With HSE06 hybrid DFT, we obtain for interstitial oxygen in amorphous indium gallium oxide (In:Ga = 1:1) (at a site where it rests at charge 0 as a peroxide ion, with O bonded to In at 2.17 Å, In at 2.19 Å, and O bonded to Ga at 1.96 Å, Ga at 2.20 Å, In at 2.29 Å, Fermi level at the conduction band minimum, against ½O2) (remark: a learned potential made the glass; not checked against measurements, and a related check on crystals missed; a single hole may be bound too weakly; one site in one model) a charged-state formation energy (q = -1) of 0.63 eV. Calculations on H at an interstitial site in amorphous In-Ga-Zn oxide (In:Ga:Zn = 1:3:6 at. ratio) (mean over sites, Fermi level at the conduction band minimum, against ½H₂) with HSE06 hybrid DFT (remark: a learned potential made the glass; not checked against measurements) yield a charged-state formation energy (q = +1) of -0.46 eV and a ΔE_f for q = -1, considering only hydridic H for q = -1 of 0.73 eV. Calculations on CCN adsorbate on Ni-terminated δ-Ni₂Si(100) (lattice axes b < a < c) with rev-vdW-DF2 (remark: this method missed its lab check) yield a formation energy w.r.t. CH₄(g) + NH₃(g) + H₂(g) of 4.65 eV. With rev-vdW-DF2, we obtain for CHCC_ads on molybdenum (111) (remark: this method missed its lab check) a ΔE_form (ref. CH₄(g) and H₂(g)) of 2.62 eV. Calculations on nitrogen vacancy near the Si₄O₅N₂/Si(001) interface (in a-Si₄O₅N₂ 0.4 Å from interface 1, at a site bound to 3 Si, Fermi energy at the Si valence-band edge, against the isolated N₂ molecule) with r2SCAN meta-GGA (remark: one site in one model; not checked against measurements) yield a ΔH_f (q = 0) of 3.97 eV and a ΔH_f (q = -1) of 4.94 eV. Calculations on Al(CH3CH(CH2)CH3)(EtCp) adsorbed on Al/Ni-terminated NiAl(110) with optB88-vdW//rev-vdW-DF2 (remark: the same calculation in rev-vdW-DF2 missed its lab check) yield a ΔE_f (vs. Al(s), CH₄(g), H₂(g)) of 7.70 eV. With r²SCAN+rVV10//rev-vdW-DF2, we obtain for SiClCH₃* on mixed Ru/Si-terminated RuSi(110) (CsCl structure) (remark: the same calculation in rev-vdW-DF2 missed its lab check) an E_form using CH₄, SiH₄, HCl and H₂ gases as references of -1.69 eV. Calculations on CH₃CH₂CH₂CH_ads on cobalt (0001) with RPBE//rev-vdW-DF2 (remark: the same calculation in rev-vdW-DF2 missed its lab check) yield a ΔE_form (ref. CH₄(g) and H₂(g)) of 3.88 eV. With r2SCAN meta-GGA, we obtain for interstitial fluorine in amorphous gallium zinc oxide (Ga:Zn = 1:2) (site occupied as fluoride at defect charge -1, Zn cations 2.03, 2.04 and 2.20 Å from F, electron chemical potential at the CBM, ½F₂ reference state) (remark: a learned potential made the glass; not checked against measurements; one site in one model) a charged-state formation energy (q = -1) of -3.76 eV. With rev-vdW-DF2, we obtain for adsorbed CHNH on Al/Sc-terminated Al₃Sc(111) (remark: this method missed its lab check) a formation energy w.r.t. CH₄(g) + NH₃(g) + H₂(g) of 0.86 eV. With RPBE//rev-vdW-DF2, we obtain for a cyclo[C(CH₃)CH₂CH₂CHCH] adsorbate on PtSi(011) with Si termination (axes b < a < c) (remark: the same calculation in rev-vdW-DF2 missed its lab check) a ΔE_form (ref. CH₄(g) and H₂(g)) of 5.89 eV. With HISS, we obtain for one F atom replacing one O atom in amorphous In-Ga-Zn oxide (In:Ga:Zn atomic ratio 2:1:1) (on a threefold O site with In neighbors at 2.02, 2.06 and 2.12 Å in the pristine host, Fermi energy at the conduction band edge, with respect to ½F₂ and ½O₂) (remark: a learned potential made the glass; not checked against measurements; one site in one model) a charged-state formation energy (q = +1) of -1.19 eV.